Computed values

Q: What does HSE06 on r2SCAN geometries give for an H atom (of a hydroxyl; nearest O at 0.992 and 1.65 Å; its O has Zn at 1.89 Å (which has 4 O), Zn at 1.89 Å (4 O)) at interstitial H (charge +1; as a hydroxyl; nearest metals Zn at 2.3 Å, Ga at 2.4 Å, Zn at 2.5 Å, Ga at 2.7 Å and Ga at 3.2 Å) in amorphous oxide of Ga and Zn in the atomic ratio 2:1 (remark: such values missed their lab check, which had only other elements; a learned potential made the glass; includes a lasting rearrangement of the glass)?
A: The ²H quadrupole coupling constant C_Q is 0.208 MHz and the quadrupolar asymmetry is 0.09.

Q: What does HSE06 on r2SCAN geometries give for an H atom (of a hydroxyl; nearest O at 0.972 and 2.03 Å; its O has In at 2.23 Å (which has 6 O), In at 2.27 Å (6 O), In at 2.27 Å (6 O)) at interstitial H (charge -1; as a hydroxyl; nearest metals In at 2.6 Å, In at 2.6 Å, Ga at 2.7 Å, In at 2.7 Å and Ga at 3.0 Å) in In-Ga-Zn oxide (amorphous, 3:2:1 metal atomic ratio) (remark: such values missed their lab check, which had only other elements; a learned potential made the glass; it may ionize in a larger cell; metals trap two of the electrons, and in HSE06 such forms are almost never as stable as charge +1)?
A: The ²H quadrupole coupling constant C_Q is 0.277 MHz and the quadrupolar asymmetry is 0.04.